Simulation summary

electron-attachment-induced fragmentation of vapor-phase IrBr(CO)₂ into Ir(CO)₂⁻ and neutral Br | B2GP-PLYP-D3(BJ)//ωB97X-D3(BJ) (remark: not checked against measurements) | thermochemical threshold energy at 0 K 1.12 eV
melt-quenched amorphous InGaZnO₄ (quench rate 3 K/ps), Zn atom (bonded to 4 O; 3.89 Å from the defect) at an O vacancy (charge 0; the missing O was bonded to 1 In and 2 Ga; nearest metals Ga at 1.5 Å, Ga at 1.7 Å, In at 2.4 Å, In at 3.2 Å and Ga at 3.6 Å) | r2SCAN meta-GGA (remark: such values missed their lab check; a learned potential made the glass) | quadrupole coupling C_Q of ⁶⁷Zn 22.2 MHz | field-gradient asymmetry η 0.87
gaseous ZrH2Cl, name: chlorodihydridozirconium | CCSD(T)//ωB97X-D3(BJ) (remark: not checked against measurements; a structure keeps a stray imaginary mode; a ground state's spin is unsure) | adiabatic electron affinity 1.03 eV
Ru (space group P63/mmc), in tension along [10-10], other stresses relaxed | r2SCAN meta-GGA | transverse strain (along [-12-10], at 1% tensile strain) -0.3 % | transverse strain (along [-12-10], at 2.5% tensile strain) -0.6 % | transverse strain (along [-12-10], at 5% tensile strain) -1.0 % | transverse strain (along [-12-10], at 7.5% tensile strain) -1.4 % | transverse strain (along [-12-10], at 10% tensile strain) -1.7 % | transverse strain (along [-12-10], at 12.5% tensile strain) -1.9 %
a-Al₂O₃ (7.2 OH/nm²), tricarbonyl(trimethylenemethane)ruthenium adsorbed on a full inhibitor layer of acetic acid (bound by AcOH + OH* → C2H3O2* + H2O; 5.4 per nm²), surface cell area 1.11 nm² | transition-state theory on optB88-vdW//r2SCAN+rVV10 (remark: not checked against measurements; one patch of a glass that a learned potential made; the reference layer relaxed to a lower form; the slab has a lower form; with estimated vibrations) | log10 of the rate constant of molecular desorption in s⁻¹ (150 °C) 10.6 | log10 of the rate constant of molecular desorption in s⁻¹ (250 °C) 11.9 | log10 of the rate constant of molecular desorption in s⁻¹ (350 °C) 12.8
adsorbate-free Rh(111), C atom (in CO; bonded to O, and to 3 Rh of the surface) of reacted COS (split into CO (on Rh) and S (on Rh)), adsorption density 1.01 nm⁻² | r2SCAN on r2SCAN+rVV10 geometries (remark: other products may be lower) | Bader charge of C (ground state) 0.77 e | Bader charge of C (with the core hole, counting its charge) 0.07 e | adsorbate's gain of Bader electrons with the core hole (which overstates the charge transfer) 1.15
AlH₂F adsorbed on the Al/Ni-terminated NiAl(110) surface | RPBE//rev-vdW-DF2 (remark: the same calculation in rev-vdW-DF2 missed its lab check on binding energies) | harmonic free energy of adsorption at 10 Pa (200 °C) -0.12 eV | harmonic free energy of adsorption at 10 Pa (300 °C) 0.14 eV | harmonic free energy of adsorption at 10 Pa (400 °C) 0.40 eV
bare Cu2O(111), ordered monolayer of the carboxylic acid C11H5F17O2 (R-COOH → RCOO* + H*, R = 1H,1H,2H,2H-perfluorodecyl, H* on a surface anion), 1.61 molecules per nm², 1 per cell | rev-vdW-DF2 (remark: this kind of calculation missed its lab check; such tilts were far too large; a non-stoichiometric surface may be more stable; protons moved, so the layer isn't quite the equation's product; includes a rearrangement of the surface; the reference surface relaxed to a lower form) | tilt of the tails from the surface normal 70 degrees
aqueous Ti-O scission with H₃PO₄ as the etching species (TiF₃-OTi(OH)₃ cluster for TiO₂), 3 extra explicit H2O, [etchant] = 1 M, incoming ligand coordinates to the metal first | r2SCAN-D4/SMD//B3LYP-D4 (remark: this method missed its lab check; the metal has fewer neighbors than in many solids, so may react far more easily than its film; the metal may hold too few waters; ωB97M-V's barriers on metals are below measured ones; forms with a further bridge, which can be much lower, were left out) | Gibbs energy barrier at 25 °C (largest rise from the reactants or any minimum reached first) 41.8 kJ/mol | log10 of the Eyring rate per bond in s⁻¹ (25 °C, 1 mol/L of etchant) 5.5
Pb-substituted Si (Fd-3m, dopant site fraction 3.12%, dopant density 1.5×10²¹ cm⁻³), regularly spaced neutral dopants, constrained to the pristine r2SCAN cell, no SO coupling | r2SCAN meta-GGA (remark: not checked against measurements) | number of free carriers per dopant in the host's bands 0.00
Si–N bond cleavage in the silicon nitride cluster model Si(OH)₃-NHSiH₃ by HF with acetic acid in aqueous solution, 1 M pre-complexed etchant, +3 explicit H2O, associative route | ωB97M-V/SMD//B3LYP-D4 (remark: this method missed its lab check; the change with temperature is unreliable; ωB97M-V's Si-N barriers are far below those from measured etch rates) | Gibbs energy barrier at 80 °C (largest rise from the reactants or any minimum reached first) 47.0 kJ/mol | log10 of the Eyring rate per bond in s⁻¹ (80 °C, 1 mol/L of preassociated etchant) 5.9
SiOC(CH3)(CHC(CH3)(O)) adsorbed on Mo(321) | r2SCAN+rVV10//rev-vdW-DF2 (remark: the same calculation in rev-vdW-DF2 missed its lab check) | formation energy (against CH4(g), H2O(g), SiH4(g) and H2(g)) 1.08 eV